DFT results

GaN(0001), with three F for every four top Ga atoms, reaction Ga* + F* + Hacac(g) → Ga(acac)* + HF(g) at a top Ga atom (originally bonded to 3 N and 3 F), 1.40 nm² cell by rev-vdW-DF2//r²SCAN+rVV10 (remark: not checked against measurements; the polar slab has an unscreened field) -> reaction energy of the ligand's uptake -1.40 eV
oxygen vacancy after NH addition in the near-interface region of an all-amorphous SiO2-on-InGaZnO4 stack (model #2), 3.2 Å into the amorphous InGaZnO4 from interface 1 by r2SCAN (remark: one site in one model; a nearby site is lower; a lower state of another sort isn't counted; a lower structure may be missing; the passivant doesn't stay bonded at the defect; includes a wider rearrangement of the stack; not checked against measurements) -> binding energy (positive if bound) relative to a free NH radical (charge +2 before and after) 2.68 eV, binding energy (positive if bound) relative to a free NH radical (Fermi level at the VBM of amorphous InGaZnO4) 2.68 eV
the aqueous oxidation of the Ge-Sn bond of Ge(OH)3-SnH3 (a cluster model of GeSn) by HO2⁻, 3 further explicit waters, etchant at 1 mol/L, multistep oxidation by LC-ωPBE-D3(BJ)/SMD//B3LYP-D4 (remark: this method missed its lab check) -> Gibbs energy barrier at 25 °C (largest rise from the reactants or any minimum reached first) 86.1 kJ/mol, log10 of the Eyring rate per bond in s⁻¹ (25 °C, 1 mol/L of etchant) -2.3
amorphous InGaZnO_x (In/Ga/Zn molar ratio 1/3/2), Zn atom (bonded to 5 O; 3.95 Å from the defect) at an O vacancy (charge +2; the missing O was bonded to 1 In and 2 Ga; nearest metals Ga at 2.2 Å, In at 2.6 Å, Ga at 3.0 Å, Zn at 3.4 Å and In at 3.5 Å) by LAK on r²SCAN geometries (remark: such values missed their lab check; a learned potential made the glass; includes a lasting rearrangement of the glass) -> quadrupole coupling C_Q of ⁶⁷Zn -26.0 MHz
free-standing graphene sheet with a six-atom vacancy (one ring), O substituted at its 6 edge sites and one HCl molecule on top by HSE06-D3(BJ) on r²SCAN+rVV10 geometries (remark: r2SCAN+rVV10 missed its lab check on the few such cases measured) -> adsorption energy (in its physisorption well, negative if bound) -0.276 eV
gaseous GeCl3(NEtMe) by PBE0-D3(BJ) -> shortest Ge-Cl distance (centre to ligand) 2.126 Å, longest Ge-Cl distance (centre to ligand) 2.146 Å, Ge-N distance (centre to ligand) 1.795 Å, intrinsic atomic orbital charge on the central Ge 1.10 e, Bader charge on the central Ge 2.03 e
amorphous Ga2O3, O atom (bonded to 3 Ga; 2.48 Å from the defect) at interstitial H (charge -1; as H on metal; nearest metals Ga at 1.6 Å, Ga at 1.7 Å, Ga at 2.5 Å, Ga at 2.6 Å and Ga at 3.2 Å) by r2SCAN (remark: such values missed their lab check; a learned potential made the glass; usually not the lowest form at this charge) -> quadrupole coupling C_Q of ¹⁷O 5.09 MHz, field-gradient asymmetry η 0.22
tantalum(III) nitride (space group Fm-3m, cubic), in shear on (111) along [11-2], other stresses relaxed by r2SCAN (remark: in r2SCAN the structure is unstable, or nearly so, even before it's strained) -> shortest Ta-N distance (among the unstrained crystal's neighbours, at the highest stress) 2.17 Å, longest Ta-N distance (among the unstrained crystal's neighbours, at the highest stress) 2.22 Å